{"formula": "Cu5Sn", "sg": "R32, no. 155", "xc": "AM05", "average DOS within approximately ±0.2 eV of the Fermi level [states/eV per atom]": 0.289}
{"formula": "ordered Hf0.2Zr0.8", "sg": "Immm, no. 71", "case": "+2% biaxial strain in the (010) plane, other dimensions held", "xc": "DFT-r2SCAN", "average DOS within approximately ±0.2 eV of the Fermi level [states/eV per atom]": 0.839, "elastic strain energy [meV/atom]": 13.25, "average of the two in-plane principal stresses (tension taken as positive) [GPa]": 4.438}
{"formula": "dihafnium nitride", "sg": "Pnnm, no. 58", "xc": "DFT-PBEsol", "average DOS within approximately ±0.2 eV of the Fermi level [states/eV per atom]": 0.434}
{"formula": "HfNiC", "sg": "P-62m, no. 189", "xc": "MS1", "remark": "doubtful: the average over energy may be far from the value at the Fermi level itself, and can even change the other way", "average DOS within approximately ±0.2 eV of the Fermi level [states/eV per atom]": 0.164}
{"formula": "Cu5In", "sg": "C2/m, no. 12", "xc": "rev-vdW-DF2", "average DOS within approximately ±0.2 eV of the Fermi level [states/eV per atom]": 0.312}
{"formula": "BaPd2Zn", "sg": "R-3m", "xc": "DFT-HSE06", "average DOS within approximately ±0.2 eV of the Fermi level [states/eV per atom]": 0.336, "Fermi velocity averaged over the Fermi surface [10⁵ m/s]": 7.432}
{"formula": "Ti2PdAg", "sg": "Fm-3m, no. 225", "case": "on the lattice of Sc2PdAg", "xc": "PBEsol+SOC", "average DOS within approximately ±0.2 eV of the Fermi level [states/eV per atom]": 1.550, "maximum site-projected spin moment [Bohr magnetons]": 0.671, "largest magnitude of the atomic orbital moment μL [Bohr magnetons]": 0.002}
{"formula": "LaNiCuGa", "sg": "R3m, no. 160", "case": "-3% uniaxial strain along [1-100]", "xc": "rev-vdW-DF2", "average DOS within approximately ±0.2 eV of the Fermi level [states/eV per atom]": 0.734, "Fermi velocity averaged over the Fermi surface [10⁵ m/s]": 3.872}
{"formula": "LuAl2Si2", "sg": "P-3m1, no. 164", "case": "+0.8% biaxial strain in the (0001) plane", "xc": "r2SCAN+SOC", "average DOS within approximately ±0.2 eV of the Fermi level [states/eV per atom]": 0.274, "elastic strain energy [meV/atom]": 1.299, "average of the two in-plane principal stresses (tension taken as positive) [GPa]": 1.301}
{"formula": "CaYZn2Ga4", "sg": "Amm2, no. 38", "xc": "DFT-r2SCAN", "average DOS within approximately ±0.2 eV of the Fermi level [states/eV per atom]": 0.338}
{"formula": "MgHf2Sn", "sg": "P4/mmm, no. 123", "xc": "rMS-RPBEl", "average DOS within approximately ±0.2 eV of the Fermi level [states/eV per atom]": 0.762, "Fermi velocity averaged over the Fermi surface [10⁵ m/s]": 4.473}
{"formula": "Ni2AuPb", "sg": "Fm-3m, no. 225", "xc": "BEEF-vdW", "average DOS within approximately ±0.2 eV of the Fermi level [states/eV per atom]": 0.765, "Fermi velocity averaged over the Fermi surface [10⁵ m/s]": 4.704, "shear modulus (VRH average) [GPa]": 24.13, "Hill-averaged Young's modulus [GPa]": 67.21, "elastic tensor component C11 [GPa]": 117.4, "elastic tensor component C12 [GPa]": 97.60}
{"formula": "TiGe", "sg": "P4/mmm, no. 123", "xc": "DFT-HSE06", "average DOS within approximately ±0.2 eV of the Fermi level [states/eV per atom]": 0.503}
{"formula": "TaCu3", "sg": "Pm-3m, no. 221", "xc": "r2SCAN+SOC", "average DOS within approximately ±0.2 eV of the Fermi level [states/eV per atom]": 1.320}
{"formula": "NiGe", "sg": "P4/nmm", "xc": "r2SCAN+rVV10", "average DOS within approximately ±0.2 eV of the Fermi level [states/eV per atom]": 0.291, "Fermi velocity averaged over the Fermi surface [10⁵ m/s]": 6.387}
{"formula": "NiAs-type PtSn", "sg": "P63/mmc", "case": "-1.5% biaxial strain in the (0001) plane", "xc": "DFT-PBEsol", "average DOS within approximately ±0.2 eV of the Fermi level [states/eV per atom]": 0.362, "Fermi velocity averaged over the Fermi surface [10⁵ m/s]": 9.649, "elastic strain energy [meV/atom]": 7.774, "average of the two in-plane principal stresses (tension taken as positive) [GPa]": -4.224}